Calculated properties

- SrBa (space group P-3m1, trigonal): DFT (PBEsol) N(E) within ~0.2 eV of EF 1.503 states/eV per atom, mean magnitude of the group velocity on the Fermi surface 1.937 10⁵ m/s, intraband plasma frequency ωp (isotropic average) 1.958 eV, intraband plasma frequency ωp (E ∥ ab) 1.979 eV, Drude ħω_p (c-axis component) 1.915 eV, ⟨ρλ⟩ (orientational average) 29.93 10⁻¹⁶ Ω m²
- η-Sn4Au (space group Ccce, orthorhombic), +0.8% axial strain in the [001] direction: HSE06 hybrid DFT N(E) within ~0.2 eV of EF 0.391 states/eV per atom, elastic strain energy 0.282 meV/atom, uniaxial stress (+ tensile, − compressive) 0.573 GPa
- ZnTiZr (space group I4mm, tetragonal), cell parameters taken from ZrTiAg: HSE06 hybrid DFT N(E) within ~0.2 eV of EF 0.784 states/eV per atom, mean magnitude of the group velocity on the Fermi surface 3.824 10⁵ m/s
- Ir2HfTi (space group P4/mmm, tetragonal): DFT (PBEsol) N(E) within ~0.2 eV of EF 0.668 states/eV per atom, mean magnitude of the group velocity on the Fermi surface 3.686 10⁵ m/s, modulus of rigidity (Hill average) 85.40 GPa, Young's modulus (Voigt–Reuss–Hill average) 228.7 GPa, C11 363.8 GPa, C12 152.6 GPa
- SnSi2 (space group Imma, orthorhombic), -0.75% isotropic strain within the (001) plane: DFT (PBEsol) N(E) within ~0.2 eV of EF 0.157 states/eV per atom, elastic strain energy 1.014 meV/atom, average in-plane stress (tensile positive) -0.737 GPa
- Sc2Ru3Ir (space group R-3m), on the lattice of Sc2Fe3Ir: DFT-LDA N(E) within ~0.2 eV of EF 0.743 states/eV per atom
- SnSiP2 (space group I-42d): DFT (PBEsol) N(E) within ~0.2 eV of EF 0.120 states/eV per atom
- ZnSn (space group Pm-3m): vdW-DF3-opt2 N(E) within ~0.2 eV of EF 0.465 states/eV per atom, mean magnitude of the group velocity on the Fermi surface 13.23 10⁵ m/s
- SnTe (space group P4_2/mmc, tetragonal): HSE06 hybrid DFT N(E) within ~0.2 eV of EF 0.432 states/eV per atom
- Ag5Sr (space group P6/mmm, hexagonal): vdW-DF2 N(E) within ~0.2 eV of EF 0.404 states/eV per atom
- NiCu (space group Pm-3m), on the lattice of PdCu: PBEsol+SOC N(E) within ~0.2 eV of EF 1.715 states/eV per atom, maximum site-projected spin moment 0.275 μB, largest magnitude of the atomic orbital moment μL 0.047 μB
- ZnNiIrNb (space group I-4m2, tetragonal): r2SCAN meta-GGA N(E) within ~0.2 eV of EF 0.487 states/eV per atom, mean magnitude of the group velocity on the Fermi surface 1.920 10⁵ m/s, intraband plasma frequency ωp (isotropic average) 1.653 eV, intraband plasma frequency ωp (E ∥ ab) 1.784 eV, ⟨ρλ⟩ (orientational average) 67.19 10⁻¹⁶ Ω m², product of resistivity and electron mean free path in the ab plane 69.47 10⁻¹⁶ Ω m²
- TiMo2Si3 (space group Amm2, orthorhombic), +1.5% axial strain in the [010] direction: MS-PBEl N(E) within ~0.2 eV of EF 0.151 states/eV per atom, elastic strain energy 2.992 meV/atom, uniaxial stress (+ tensile, − compressive) 4.620 GPa
- RhNb3 (space group Fm-3m, cubic): AM05+SOC N(E) within ~0.2 eV of EF 0.674 states/eV per atom
- Cu2AgBa2 (space group R-3m, rhombohedral): SOGGA (remark: doubtful) N(E) within ~0.2 eV of EF 0.705 states/eV per atom
- NbSiAs (space group P4/nmm): BLYP N(E) within ~0.2 eV of EF 0.240 states/eV per atom